Ca2BiPdO6 in P21/c by r2SCAN meta-GGA => Bi 6s PDOS per atom integrated over occupied states 1.2, centroid of the occupied Bi 6s PDOS (EF = 0) -9.65 eV, Bi 6p PDOS per atom integrated over occupied states 1.2, centroid of the occupied Bi 6p PDOS (EF = 0) -5.39 eV, Pd 4d PDOS per atom integrated over occupied states 8.0, centroid of the occupied Pd 4d PDOS (EF = 0) -4.03 eV
CsCdPuCl6 in Imma by r²SCAN+U => Cs 5p PDOS per atom integrated over occupied states 6.0, mean energy of the filled cesium 5p states measured from the valence band edge -8.19 eV, Cd 4d PDOS per atom integrated over occupied states 10, mean energy of the filled cadmium 4d states measured from the valence band edge -7.83 eV, Pu 6d PDOS per atom integrated over occupied states 1.7, Pu 5f PDOS per atom integrated over occupied states 5.2